Simulation summary

When the reaction HfCp(NH)Cl2* → HfCpCl2* + NH* on Hf/N-terminated HfN(100) is calculated with harmonic transition-state theory on RPBE//rev-vdW-DF2, the base-10 logarithm of the forward reaction rate constant in s⁻¹ at 200 °C is -4.4, the base-10 logarithm of the forward reaction rate constant in s⁻¹ at 300 °C is -1.4, the base-10 logarithm of the forward reaction rate constant in s⁻¹ at 400 °C is 0.7 and the log10 of the site-normalized backward rate constant in s⁻¹ at unit coverages, 300 °C is 6.7.

When the reaction Si2Cl6* → 2 SiCl3* on Si-terminated C54-TiSi2(111) precovered with 5.1 I per nm² (cell cross-section 1.36 nm^2) is calculated with harmonic transition-state theory on optB88-vdW//rev-vdW-DF2 (remark: the same calculation in rev-vdW-DF2 missed its lab check on clean surfaces' barriers; the surface itself rearranges; the barrier may be too low, as DFT didn't follow the whole path; may be too fast, as any rise to the separated fragments isn't counted), the base-10 logarithm of the forward reaction rate constant in s⁻¹ at 200 °C is -9.7, the base-10 logarithm of the forward reaction rate constant in s⁻¹ at 300 °C is -5.8, the base-10 logarithm of the forward reaction rate constant in s⁻¹ at 400 °C is -3.0 and the log10(reaction probability per collision from the gas) at 300 °C, site blocking by the layer ignored is -17.1.

We ran harmonic transition-state theory on optB88-vdW//rev-vdW-DF2 on AlH2(CH3)* dissociation to AlH(CH3)* + H* on the RuAl(110) surface exposing both Al and Ru (remark: the same calculation in rev-vdW-DF2 missed its lab check on barriers; a bond is so stretched that an adsorbate may be little more than its pieces) and found that its base-10 logarithm of the forward reaction rate constant in s⁻¹ at 200 °C is 12.2, its base-10 logarithm of the forward reaction rate constant in s⁻¹ at 300 °C is 12.4 and its base-10 logarithm of the forward reaction rate constant in s⁻¹ at 400 °C is 12.5.

We ran harmonic transition-state theory on optB88-vdW//rev-vdW-DF2 on O2* → 2 O* on MeCp-precovered Rh(111) (1.9 MeCp nm⁻²) (cell cross-section 1.57 nm^2) (remark: the same calculation in rev-vdW-DF2 missed its lab check on clean surfaces' barriers) and found that its base-10 logarithm of the forward reaction rate constant in s⁻¹ at 200 °C is 12.6, its base-10 logarithm of the forward reaction rate constant in s⁻¹ at 300 °C is 12.7, its base-10 logarithm of the forward reaction rate constant in s⁻¹ at 400 °C is 12.7 and its log10 of the site-normalized backward rate constant in s⁻¹ at unit coverages, 300 °C is -8.8.

When the splitting of surface-bound AlH(CH3)2 into surface-bound Al(CH3)2 and H on the Al/Ir-terminated (110) face of IrAl already carrying 2.9 CH2CHCH2 adsorbates per square nanometer (cell cross-section 1.02 nm^2) is calculated with harmonic transition-state theory on r2SCAN+rVV10//rev-vdW-DF2 (remark: the same calculation in rev-vdW-DF2 missed its lab check on clean surfaces' barriers; an earlier saddle may be higher), the base-10 logarithm of the forward reaction rate constant in s⁻¹ at 200 °C is 0.1, the base-10 logarithm of the forward reaction rate constant in s⁻¹ at 300 °C is 2.4, the base-10 logarithm of the forward reaction rate constant in s⁻¹ at 400 °C is 4.0, the log10 of the site-normalized backward rate constant in s⁻¹ at unit coverages, 300 °C is 1.5 and the log10(reaction probability per collision from the gas) at 300 °C, site blocking by the layer ignored is 0.0.

When HCO(ads) → CO(ads) + H(ads) on Al-terminated D023-ZrAl3(110) is calculated with harmonic transition-state theory on rev-vdW-DF2 (remark: this method missed its lab check on barriers; the barrier may be too low, as DFT didn't follow the whole path), the base-10 logarithm of the forward reaction rate constant in s⁻¹ at 200 °C is 2.9, the base-10 logarithm of the forward reaction rate constant in s⁻¹ at 300 °C is 4.8, the base-10 logarithm of the forward reaction rate constant in s⁻¹ at 400 °C is 6.1 and the log10 of the site-normalized backward rate constant in s⁻¹ at unit coverages, 300 °C is 4.8.

When the reaction (MeCp)* + O* → cyclo[C(CH2)CHCHCHCH]* + OH* on Ir(100) is calculated with harmonic transition-state theory on r2SCAN+rVV10//rev-vdW-DF2 (remark: the same calculation in rev-vdW-DF2 missed its lab check on barriers; the barrier may be too low, as DFT didn't follow the whole path), the lg(kf/s⁻¹) at 200 °C, site-normalised, unit coverages is 5.7, the lg(kf/s⁻¹) at 300 °C, site-normalised, unit coverages is 6.8, the lg(kf/s⁻¹) at 400 °C, site-normalised, unit coverages is 7.6 and the log10 of the site-normalized backward rate constant in s⁻¹ at unit coverages, 300 °C is 2.4.

When the reaction Ru(CH3)Cp(CO)2* → RuCp(CO)2* + CH3* on Ru(0001) precovered with 10.1 H per nm² (1.59 nm² cell) is calculated with harmonic transition-state theory on rev-vdW-DF2 (remark: this method missed its lab check on clean surfaces' barriers; the search may have missed a lower arrangement of the layer; may be too fast, as any rise to the separated fragments isn't counted), the base-10 logarithm of the forward reaction rate constant in s⁻¹ at 200 °C is 8.4, the base-10 logarithm of the forward reaction rate constant in s⁻¹ at 300 °C is 9.3, the base-10 logarithm of the forward reaction rate constant in s⁻¹ at 400 °C is 9.9 and the log10(reaction probability per collision from the gas) at 300 °C, site blocking by the layer ignored is 0.0.

We ran harmonic transition-state theory on rev-vdW-DF2 on the reaction MoH2(EtCp)2* + H* → MoH(EtCp)2* + H2* on Mo(110) precovered with 9.1 H per nm² (cell cross-section 1.75 nm^2) (remark: this method missed its lab check on clean surfaces' barriers; an adsorbate's ring lies on the surface, and has nearly left its metal; the barrier may be too high, as the path starts above the reactants' lowest state; may be too fast, as any rise to the separated fragments isn't counted) and found that its lg(kf/s⁻¹) at 200 °C, site-normalised, unit coverages is -12.7, its lg(kf/s⁻¹) at 300 °C, site-normalised, unit coverages is -8.1 and its lg(kf/s⁻¹) at 400 °C, site-normalised, unit coverages is -4.9.

We ran harmonic transition-state theory on r2SCAN+rVV10//rev-vdW-DF2 on the reaction MoF5* + Si* → MoF4* + SiF* on Mo/Si-terminated tetragonal MoSi2(110) (remark: the same calculation in rev-vdW-DF2 missed its lab check on barriers; a much lower path may exist) and found that its lg(kf/s⁻¹) at 200 °C, site-normalised, unit coverages is -1.1, its lg(kf/s⁻¹) at 300 °C, site-normalised, unit coverages is 1.4, its lg(kf/s⁻¹) at 400 °C, site-normalised, unit coverages is 3.1 and its log10 of the site-normalized backward rate constant in s⁻¹ at unit coverages, 300 °C is -6.4.

When the reaction CoCl2* + H* → CoCl* + HCl* on Si-terminated CoSi2(111) precovered with 10.8 H per nm² (cell cross-section 1.12 nm^2) is calculated with harmonic transition-state theory on RPBE//rev-vdW-DF2 (remark: the layer rearranges into a higher form than its reference, and a lower one may exist; the barrier may be too low, as DFT didn't follow the whole path), the lg(kf/s⁻¹) at 200 °C, site-normalised, unit coverages is 0.5, the lg(kf/s⁻¹) at 300 °C, site-normalised, unit coverages is 2.8, the lg(kf/s⁻¹) at 400 °C, site-normalised, unit coverages is 4.4 and the log10 of the site-normalized backward rate constant in s⁻¹ at unit coverages, 300 °C is 7.7.

We ran harmonic transition-state theory on RPBE//rev-vdW-DF2 on the reaction Al(C2H5)2(Cp)* → Al(C2H5)2* + (Cp)* on Al/Co-terminated CoAl(110) (remark: an adsorbate's ring lies on the surface, and has nearly left its metal; the program warned about an electronic state; no saddle was found on the path) and found that its base-10 logarithm of the forward reaction rate constant in s⁻¹ at 200 °C is 12.1, its base-10 logarithm of the forward reaction rate constant in s⁻¹ at 300 °C is 12.7 and its base-10 logarithm of the forward reaction rate constant in s⁻¹ at 400 °C is 13.1.

When loss of one H atom from adsorbed CH3NH to the surface, forming CH2NH* and H*, on Al-terminated NiAl(100) is calculated with harmonic transition-state theory on rev-vdW-DF2 (remark: this method missed its lab check on barriers; the barrier may be too low, as DFT didn't follow the whole path), the base-10 logarithm of the forward reaction rate constant in s⁻¹ at 200 °C is 1.9, the base-10 logarithm of the forward reaction rate constant in s⁻¹ at 300 °C is 3.9, the base-10 logarithm of the forward reaction rate constant in s⁻¹ at 400 °C is 5.2 and the log10 of the site-normalized backward rate constant in s⁻¹ at unit coverages, 300 °C is 1.6.

When the reaction Al(C2H5)3* → Al(C2H5)2* + C2H5* on Al/Rh-terminated RhAl(110) precovered with 15.8 Al per nm² (1.01 nm² cell) is calculated with harmonic transition-state theory on rev-vdW-DF2 (remark: this method missed its lab check on clean surfaces' barriers; the surface itself rearranges; may be too fast, as any rise to the separated fragments isn't counted), the base-10 logarithm of the forward reaction rate constant in s⁻¹ at 200 °C is 12.7, the base-10 logarithm of the forward reaction rate constant in s⁻¹ at 300 °C is 12.7, the base-10 logarithm of the forward reaction rate constant in s⁻¹ at 400 °C is 12.7 and the log10 of the reactive sticking coefficient at 300 °C is 0.0.

We ran harmonic transition-state theory on optB88-vdW//rev-vdW-DF2 on Pt(CH2CHCH)* → Pt* + CH2CHCH* on the Pt(111) surface (remark: the same calculation in rev-vdW-DF2 missed its lab check on barriers) and found that its base-10 logarithm of the forward reaction rate constant in s⁻¹ at 200 °C is 5.4, its base-10 logarithm of the forward reaction rate constant in s⁻¹ at 300 °C is 6.6, its base-10 logarithm of the forward reaction rate constant in s⁻¹ at 400 °C is 7.5 and its log10 of the site-normalized backward rate constant in s⁻¹ at unit coverages, 300 °C is 9.1.

When Al(CH3)3_ad → Al(CH3)2_ad + CH3_ad on I-precovered Al3Ta(110) (Al-term., 5.7 I_ad/nm²) (cell cross-section 1.4 nm^2) is calculated with harmonic transition-state theory on RPBE//rev-vdW-DF2 (remark: the layer rearranges into a higher form than its reference, and a lower one may exist; it may split as it lands; only an estimate, as no saddle converged; the reactant is unbound in this method, so this means little), the base-10 logarithm of the forward reaction rate constant in s⁻¹ at 200 °C is 10.9, the base-10 logarithm of the forward reaction rate constant in s⁻¹ at 300 °C is 11.3 and the base-10 logarithm of the forward reaction rate constant in s⁻¹ at 400 °C is 11.5.

When the surface reaction CCCHC(CF)O* → CCCHC(C)O* + F* over θ-CuAl2(101) (Al/Cu termination) is calculated with harmonic transition-state theory on r2SCAN+rVV10//rev-vdW-DF2 (remark: the same calculation in rev-vdW-DF2 missed its lab check on barriers; the surface itself rearranges), the base-10 logarithm of the forward reaction rate constant in s⁻¹ at 200 °C is 4.0, the base-10 logarithm of the forward reaction rate constant in s⁻¹ at 300 °C is 5.5, the base-10 logarithm of the forward reaction rate constant in s⁻¹ at 400 °C is 6.5 and the log10 of the site-normalized backward rate constant in s⁻¹ at unit coverages, 300 °C is -13.5.

When the reaction NiH(tmeda)Cl* + H* → Ni(tmeda)Cl* + H2* on Al-terminated Ni2Al3(10-11) (tmeda: tetramethylethylenediamine) is calculated with harmonic transition-state theory on optB88-vdW//rev-vdW-DF2 (remark: the same calculation in rev-vdW-DF2 missed its lab check on barriers), the lg(kf/s⁻¹) at 200 °C, site-normalised, unit coverages is -1.8, the lg(kf/s⁻¹) at 300 °C, site-normalised, unit coverages is 0.9, the lg(kf/s⁻¹) at 400 °C, site-normalised, unit coverages is 2.8 and the log10 of the site-normalized backward rate constant in s⁻¹ at unit coverages, 300 °C is 4.3.